{"compound": "ordered W0.5Mo0.5O3", "space_group": "P4/mmm", "method": "PBEsol", "cell length a [angstrom]": 3.800, "c-axis length [angstrom]": 7.598, "volumetric mass density [g/cm³]": 5.689, "nearest-neighbor distance averaged over all atoms [angstrom]": 1.898, "shortest O–neighbor distance in the first coordination shell [angstrom]": 1.895, "longest O bond length in the first coordination shell [angstrom]": 1.905}